Formula & Symmetry & lab value & Theory & Remark & Result \\
\hline
Cs$_2$RhOCl$_5$ & Cmcm, No. 63 & - & HSE06 & - & electronic dielectric constant 3.30; real part of the refractive index 1.82; optical birefringence 0.064; reflectance R (hν < E$_g$) 0.084; electronic polarizability 25.4 Å³ per formula unit \\
NiFe$_5$O$_8$ & C2/m, No. 12 & - & r²SCAN+U and HSE06 & has imaginary modes & electronic dielectric constant 5.84; real part of the refractive index 2.42; optical birefringence 0.182; reflectance R (hν < E$_g$) 0.172; electronic polarizability 21.8 Å³ per formula unit; largest ω$_{LO}$ among the polar modes 699 1/cm \\
SrTb$_2$O$_4$ & Pnma, No. 62 & - & r2SCAN & - & electronic dielectric constant 3.94; ionic dielectric constant 16.2; real part of the refractive index 1.98; optical birefringence 0.052; reflectance R (hν < E$_g$) 0.109; electronic polarizability 12.2 Å³ per formula unit \\
Zn$_2$NiTa$_2$O$_8$ & C2/c, No. 15 & - & r²SCAN+U and HSE06 & - & electronic dielectric constant 4.28; ionic dielectric constant 12.1; real part of the refractive index 2.07; optical birefringence 0.065; reflectance R (hν < E$_g$) 0.121; electronic polarizability 18.0 Å³ per formula unit \\
LuCuO$_3$ & Pnma, No. 62 & - & HSE06 & - & electronic dielectric constant 6.29; real part of the refractive index 2.51; optical birefringence 0.381; reflectance R (hν < E$_g$) 0.185; electronic polarizability 8.24 Å³ per formula unit \\
Sr$_3$CoRhO$_6$ & C2/c, No. 15 & - & r²SCAN+U and HSE06 & - & electronic dielectric constant 4.75; ionic dielectric constant 8.21; real part of the refractive index 2.18; optical birefringence 0.394; reflectance R (hν < E$_g$) 0.138; electronic polarizability 19.5 Å³ per formula unit \\
orthorhombic Y$_2$Mo$_3$O$_{12}$ & Pbcn, No. 60 & Y2Mo3O12 (phase not stated): refractive index 2.031 (at 589 nm) & r2SCAN & - & electronic dielectric constant 2.78; ionic dielectric constant 4.19; real part of the refractive index 1.67; optical birefringence 0.023; reflectance R (hν < E$_g$) 0.063; electronic polarizability 31.6 Å³ per formula unit \\
cubic perovskite AgZnF$_3$ & - & - & r2SCAN & - & electronic dielectric constant 2.85; real part of the refractive index 1.69; optical birefringence 0.000; reflectance R (hν < E$_g$) 0.066; electronic polarizability 5.76 Å³ per formula unit; largest ω$_{LO}$ among the polar modes 528 1/cm \\
K2SrTa2O7 & I4/mmm & - & HSE06 & - & electronic dielectric constant 3.61; real part of the refractive index 1.90; optical birefringence 0.083; reflectance R (hν < E$_g$) 0.096; electronic polarizability 19.1 Å³ per formula unit \\
CaTiTeO$_6$ & P312, No. 149 & - & HSE06 & - & electronic dielectric constant 3.67; real part of the refractive index 1.92; optical birefringence 0.292; reflectance R (hν < E$_g$) 0.099; electronic polarizability 13.0 Å³ per formula unit \\
garnet-type Mn$_3$Fe$_2$Ge$_3$O$_{12}$ & - & refractive index 2.044 (at 589 nm) & r²SCAN+U and HSE06 & - & electronic dielectric constant 4.09; ionic dielectric constant 15.3; real part of the refractive index 2.02; optical birefringence 0.000; reflectance R (hν < E$_g$) 0.114; electronic polarizability 26.8 Å³ per formula unit \\
FeGaF6 & R-3 & - & r²SCAN+U and HSE06 & - & electronic dielectric constant 2.35; ionic dielectric constant 4.83; real part of the refractive index 1.53; optical birefringence 0.015; reflectance R (hν < E$_g$) 0.044; electronic polarizability 7.14 Å³ per formula unit \\
BaCaSn & Pnma & - & r2SCAN & - & electronic dielectric constant 14.2; ionic dielectric constant 11.9; real part of the refractive index 3.76; optical birefringence 0.168; reflectance R (hν < E$_g$) 0.336; electronic polarizability 22.2 Å³ per formula unit \\
GaOF & P4$_1$2$_1$2, No. 92 & - & HSE06 & - & electronic dielectric constant 2.80; real part of the refractive index 1.67; optical birefringence 0.066; reflectance R (hν < E$_g$) 0.063; electronic polarizability 2.99 Å³ per formula unit \\
Sr$_2$PdTeO$_6$ & C2/m, No. 12 & - & r2SCAN & - & electronic dielectric constant 4.50; ionic dielectric constant 7.13; real part of the refractive index 2.12; optical birefringence 0.245; reflectance R (hν < E$_g$) 0.129; electronic polarizability 17.8 Å³ per formula unit \\
Ba$_5$P$_4$ & Cmce, No. 64 & - & r²SCAN and r²SCAN+rVV10 & - & electronic dielectric constant 8.30; ionic dielectric constant 14.2; real part of the refractive index 2.88; optical birefringence 0.051; reflectance R (hν < E$_g$) 0.235; electronic polarizability 49.2 Å³ per formula unit \\
BaNi$_4$O$_8$ & R-3m, No. 166 & - & HSE06 & - & electronic dielectric constant 5.71; real part of the refractive index 2.39; optical birefringence 0.963; reflectance R (hν < E$_g$) 0.168; electronic polarizability 25.9 Å³ per formula unit \\
LaZr2F11 & Ibam & - & r2SCAN & - & electronic dielectric constant 2.33; ionic dielectric constant 6.19; real part of the refractive index 1.53; optical birefringence 0.032; reflectance R (hν < E$_g$) 0.044; electronic polarizability 16.2 Å³ per formula unit \\
SrMn$_2$Sb$_2$ & P-3m1, No. 164 & - & r²SCAN+rVV10 and HSE06 & - & electronic dielectric constant 9.36; ionic dielectric constant 3.69; real part of the refractive index 3.06; optical birefringence 0.003; reflectance R (hν < E$_g$) 0.257; electronic polarizability 24.4 Å³ per formula unit \\
SrAlNbO$_5$ & C2/c, No. 15 & - & r2SCAN & - & electronic dielectric constant 3.93; ionic dielectric constant 63.4; real part of the refractive index 1.98; optical birefringence 0.120; reflectance R (hν < E$_g$) 0.108; electronic polarizability 12.5 Å³ per formula unit \\
Na$_2$SrP$_4$O$_{12}$ & P4/nbm, No. 125 & - & HSE06 & - & electronic dielectric constant 2.41; real part of the refractive index 1.55; optical birefringence 0.041; reflectance R (hν < E$_g$) 0.047; electronic polarizability 18.5 Å³ per formula unit \\
Zn2VO4 & C2/m & - & r²SCAN+U and HSE06 & - & electronic dielectric constant 5.05; real part of the refractive index 2.25; optical birefringence 0.250; reflectance R (hν < E$_g$) 0.148; electronic polarizability 10.0 Å³ per formula unit; largest ω$_{LO}$ among the polar modes 808 1/cm \\
K2WCl6 & C2/m & - & HSE06 & - & electronic dielectric constant 3.07; real part of the refractive index 1.75; optical birefringence 0.027; reflectance R (hν < E$_g$) 0.075; electronic polarizability 22.9 Å³ per formula unit \\
PdGeS3 & C2/m & - & HSE06 & - & electronic dielectric constant 6.47; real part of the refractive index 2.54; optical birefringence 0.702; reflectance R (hν < E$_g$) 0.190; electronic polarizability 16.5 Å³ per formula unit \\